Calculated properties

compound  case  functional  remark  result
layer of F adatoms on the (100) surface of HfN with mixed Hf-N termination  lateral cell area: 1.03 nm²  optB88-vdW//rev-vdW-DF2  not checked against measurements; the program warned about an electronic state  average formation energy per adsorbed species at 1.0 per square nanometre, relative to F₂ in the gas phase -5.27 eV; average formation energy per adsorbed species at 3.9 per square nanometre, relative to F₂ in the gas phase -5.23 eV; average formation energy per adsorbed species at 5.8 per square nanometre, relative to F₂ in the gas phase -5.14 eV; average formation energy per adsorbed species at 7.8 per square nanometre, relative to F₂ in the gas phase -5.06 eV; average formation energy per adsorbed species at 9.7 per square nanometre, relative to F₂ in the gas phase -5.00 eV; average formation energy per adsorbed species at 11.7 per square nanometre, relative to F₂ in the gas phase -4.83 eV
CHC(ads) on tetragonal MoSi₂(112), Si termination  lateral cell area: 1.24 nm²  rev-vdW-DF2  not checked against measurements; the surface itself rearranges  average formation energy per adsorbate with respect to CH₄ and H₂ gases, 9.7 adsorbates/nm² 3.27 eV; average formation energy per adsorbate with respect to CH₄ and H₂ gases, 12.1 adsorbates/nm² 3.61 eV
CN adsorbed on Ni-terminated δ-Ni₂Si(100) (axes b < a < c)  lateral cell area: 1.05 nm²  rev-vdW-DF2  not checked against measurements  integral formation energy per adsorbate at 1.0 nm⁻² coverage, vs. CH₄(g), NH₃(g) and H₂(g) 1.95 eV; integral formation energy per adsorbate at 1.9 nm⁻² coverage, vs. CH₄(g), NH₃(g) and H₂(g) 1.98 eV; integral formation energy per adsorbate at 2.9 nm⁻² coverage, vs. CH₄(g), NH₃(g) and H₂(g) 2.22 eV; integral formation energy per adsorbate at 3.8 nm⁻² coverage, vs. CH₄(g), NH₃(g) and H₂(g) 2.38 eV; integral formation energy per adsorbate at 4.8 nm⁻² coverage, vs. CH₄(g), NH₃(g) and H₂(g) 2.44 eV; integral formation energy per adsorbate at 5.7 nm⁻² coverage, vs. CH₄(g), NH₃(g) and H₂(g) 2.52 eV
Al₃Sc(111) (Al/Sc-terminated) with an acac adlayer  1.16 nm² cell, acac: acetylacetonate  rev-vdW-DF2  not checked against measurements  integral formation energy per adsorbate at 0.9 nm⁻² coverage, vs. CH₄(g), H₂O(g) and H₂(g) 2.91 eV; integral formation energy per adsorbate at 1.7 nm⁻² coverage, vs. CH₄(g), H₂O(g) and H₂(g) 2.90 eV; integral formation energy per adsorbate at 2.6 nm⁻² coverage, vs. CH₄(g), H₂O(g) and H₂(g) 3.02 eV